First-principles data

[rev-vdW-DF2//r²SCAN+rVV10] H-passivated Si(100)-2×1 with each dimer atom bonded to one H, reaction Si-H* + SiHCl3 → Si-Cl* + SiH2Cl2, 1.18 nm² cell (remark: r2SCAN+rVV10 missed its lab check on barriers): activation barrier (from the adsorbed state) = 1.45 eV, transition-state energy (relative to the separated reactants) = 1.14 eV
[RPBE//r²SCAN+rVV10] α-cristobalite SiO2(101) with single silanols (one OH per surface Si) at 4.9 per nm², reaction Y-O-H* + HfCl4 → Y-O-HfCl3* + HCl (next cycle's ligand exchange; following O-H* + YCp3 → O-Y(C5H5)2* + CpH and then O-Y(C5H5)2* + H2O → O-Y(C5H5)(OH)* + CpH and then O-Y(C5H5)(OH)* + H2O → O-Y(OH)2* + CpH; the grafted Y is bonded to three O and one OH of the surface), 1.63 nm² cell (remark: r2SCAN+rVV10 missed its lab check on barriers; a surface group had already gained or lost an atom, unlike in the equation; no saddle was found; the starting fragment isn't quite the equation's): activation barrier (from the adsorbed state) = 1.23 eV
[ωB97M-V//r²SCAN+rVV10] β-Si3N4(0001) with 6.0 OH and 6.0 NH per nm², carrying the product of O-H* + Ru(EtCp)2 → O-Ru(EtCp)* + EtCpH, reaction Ru(EtCp)* + H2 → RuH(EtCp)* + H* (with that H on an atom that held the fragment), 1.50 nm² cell (remark: not checked against measurements; includes a rearrangement of the surface; the slab has a lower form): activation barrier (from the adsorbed state) = 1.02 eV